| Compound | Case | Functional | Remark | ω_harm [cm⁻¹] |
|---|---|---|---|---|
| amorphous InGaZnO4 with 6.9 OH/nm² | band of the scissor of SiH2 bonded to N and O (one mode per cell) at the reacting site before the step O-SiH2(NHtBu)* + H2O → O-SiH2(OH)* + tBuNH2 (earlier: SiH2(NHtBu)2 binds at O-H and loses NHtBu as tBuNH2), 1.2 nm² supercell | PBEsol | such values missed their lab check in r2SCAN+rVV10; one small patch, and a learned potential made the glass | 897 |
| Ge(100)-(2×1), with one SH and one H on each dimer, and every SH on the same side of the row | band of the torsion of SH bonded to Ge (one mode per cell) at the reacting site before the step S-H* + HfCl4 → S-HfCl3* + HCl, 1.3 nm² cell | PBEsol | - | 344 |